First-principles data

Q: What does LDA+SOC give for Cd2Hg2SSe3 [P3m1]?
A: The wavenumber of the lowest-lying optical phonon at the Brillouin zone centre (negative if imaginary) is 21.65 1/cm.

Task: estimate the PBEsol result for Cu2SnTe3 [Imm2].
Answer: wavenumber of the lowest-lying optical phonon at the Brillouin zone centre (negative if imaginary) 45.49 1/cm

Q: What does PBEsol give for RbKH2F4 [I422] (under 4 GPa)?
A: The wavenumber of the lowest-lying optical phonon at the Brillouin zone centre (negative if imaginary) is 70.52 1/cm, the ε_∞ (isotropic average) is 2.059, the long-wavelength refractive index n_∞ averaged over polarisation directions is 1.435 and the signed birefringence (n_ε − n_ω) is -0.018.

Task: estimate the LDA result for Ga2Na2O2SSe [Pm].
Answer: electron effective mass 0.24 m_0

Q: What does r²SCAN+D3(BJ)-ATM give for GaIn4P5 [I-4] ([100] axis strained uniaxially by -4.5%)?
A: The energy difference ΔE with respect to the unstrained lattice is 11.45 meV per atom and the longitudinal stress in uniaxial tension (+) or compression (−) is -3.182 GPa.

Task: estimate the PET-MAD-S 1.6 (machine-learned potential) result for monoclinic Cu2GeS3 (+1.6% [001] uniaxial strain, lateral dimensions fixed).
Answer: wavenumber of the lowest-lying optical phonon at the Brillouin zone centre (negative if imaginary) 63.89 1/cm

Q: What does LDA give for omega-phase Ti ([0001] axis strained uniaxially by -0.75%) (remark: without LO-TO splitting)?
A: The highest optical phonon frequency at Γ is 222 1/cm.

Task: estimate the PET-OMat-S (machine-learned potential) result for Mg5SSe4 [Immm] (+3.6% uniaxial strain along [010]).
Answer: energy difference ΔE with respect to the unstrained lattice 7.335 meV per atom and longitudinal stress in uniaxial tension (+) or compression (−) 3.029 GPa

Task: estimate the MACE-MPA-0 (machine-learned potential) result for BiCs2OF5 [I4mm] (remark: doubtful: it relaxed to a cell whose proportions differ from the given one's by over 8%; without LO-TO splitting).
Answer: highest optical phonon frequency at Γ 619 1/cm

Task: estimate the HSE06 result for Al3PtTa2 [R-3m] (remark: without LO-TO splitting).
Answer: highest optical phonon frequency at Γ 548 1/cm

Task: estimate the r²SCAN result for Mn2PbO6 [P-31m] (remark: not the ground state; without LO-TO splitting).
Answer: highest optical phonon frequency at Γ 677 1/cm

Q: What does SCAN+rVV10 give for La3AsO6 [R-3]?
A: The hole effective mass (harmonic mean over directions) is 2.552 m_0.